Calculated properties

[r2SCAN+rVV10] single Re atom on free-standing graphene with a six-atom vacancy (one ring removed) whose 6 edge atoms are substituted by N (remark: this method missed its lab check): energy at the most stable site relative to bulk Re = 3.49 eV, ΔE_min (ref. adatom on pristine sheet) = -4.30 eV
[r2SCAN+rVV10] free-standing monolayer 1H-MoS₂ with a 21.8°, Mo-Mo-bonded 5-7 tilt boundary and one adsorbed Re atom (remark: this method missed its lab check; the saddle is unconfirmed): energy at the through-sheet saddle point with respect to bulk rhenium = 2.54 eV, transition-state energy of through-layer migration, adatom on the pristine layer as reference = -3.73 eV